AgAl (space group Pnma) by DFT (PBEsol) => density of states within about 0.2 eV of the Fermi level 0.258 states/eV per atom
CoPt8 (space group I4/mmm, tetragonal) by PBEsol+DMFT => largest lasting moment of a d shell in the paramagnet 1.764 μB, largest instantaneous moment of a d shell 1.989 μB
CoAl3 (space group Cmcm, orthorhombic) by DFT (LDA) => density of states within about 0.2 eV of the Fermi level 0.437 states/eV per atom
Mn3Pb (space group Pm-3m, cubic) by MS-PBEl (remark: not the ground state) => net magnetic moment 2.85 μB per atom
RbAgSc2S4 (space group P-6m2, hexagonal) by WC => mean electron effective mass 0.88 electron masses
Li3VS3Se (space group R3m, rhombohedral) by r2SCAN+SOC => volume 26.8 Å³ per atom
LaAgCdP2 (space group P3m1) by DFT (r2SCAN) => hole mass (harmonic mean over directions) 0.281 m_e
half-Heusler titanium cobalt antimonide (space group F-43m, cubic), biaxially strained by +0.75% in the (001) plane by AM05 => calculated smallest direct gap 1.785 eV